gaseous AsH(OiPr)2⁺, doublet, cation of: diisopropoxyarsine; ωB97X-D3(BJ); stockholder (Hirshfeld) charge on As: 0.63 e; Hirshfeld charge on the terminal H atom bonded to the central As: 0.08 e; least positive Hirshfeld charge on one isopropoxo ligand: 0.14 e; most positive Hirshfeld charge on one isopropoxo ligand: 0.15 e; As Hirshfeld spin population: 0.48; unpaired spin population on the terminal H of the central As from Hirshfeld analysis: 0.11